DFT results

compound, space group, functional, calculated smallest direct gap [eV]
Pb2BaBr5Cl, #8, r2SCAN, 3.738